DFT results

HSE06+D3 gives TiSn3SSe7 [P3m1] (+1.5% biaxial strain in the (0001) plane) a theoretical bandgap energy of 0.91 eV.